Computed values

PBE gives LuInGa₂O₆ in P-3m1, trigonal a hole effective mass (harmonic mean over directions) of 2.557 m₀, a Voigt–Reuss–Hill shear modulus of 73.88 GPa, a VRH-averaged elastic modulus E of 193.1 GPa, an elastic modulus C11 of 252.2 GPa, an elastic modulus C12 of 122.2 GPa and an elastic modulus C13 of 126.7 GPa.

MS2 gives TaSn in P-3m1, trigonal a calculated band-gap energy of 0.00 eV.

mBJ predicts that CdZn₄S₅ in P3m1, trigonal (+2% equibiaxial strain in (0001)) has a CBM effective mass of 0.36 m₀.

PBEsol gives a sheet of zirconium diselenide (at the lattice parameters of PtSe₂) an ionization potential (IP) of 5.42 eV.

rev-vdW-DF2 gives TiPtS4 in P2/m (on the lattice of CrPtS4) a mean nearest-neighbour distance of 2.411 Å and a ⟨d⟩ from the Ti site to its 6 NNs of 2.430 Å.

PBEsol gives Hf2Zr2C3N in R-3m (+2.4% biaxial strain in the (0001) plane) a density of states N(E) averaged over approximately EF ± 0.2 eV of 0.161 states/eV per atom, an E(ε) − E(0) of 22.79 meV atom⁻¹ and an average in-plane stress (tensile positive) of 12.19 GPa.

LDA gives a sheet of HfVSe₄ (under an in-plane biaxial strain of +1%) a density of states N(E) averaged over approximately EF ± 0.2 eV of 0.544 states/eV per atom, a spin polarisation near the Fermi level of 66.33 % and a largest single-site spin moment (m_max) of 0.988 Bohr magnetons.

PBE predicts that HgZnSe2 in R3m has a formation energy of -0.42 eV/atom.

PBEsol gives LiMgHBr₂ in P2/m, monoclinic a crystal density of 3.216 g/cm3, a mean nearest-neighbour distance of 2.332 Å, a cell parameter a of 3.712 Å, a lattice constant b of 3.703 Å, a unit-cell parameter c of 7.429 Å and a lattice parameter β (conventional cell) of 103.9 deg.

PBE predicts that NdAuSn in P6₃mc, hexagonal has a magnetic moment per atom of 1.18 μ_B/atom.

vdW-DF-cx predicts that HgZnSSe in R3m, rhombohedral has a hole effective mass (harmonic mean over directions) of 0.104 m₀.

MACE-MPA-0 (machine-learned potential) predicts that Ni₃Pt in Fm-3m, cubic has an atomic volume of 12.3 Å³/atom.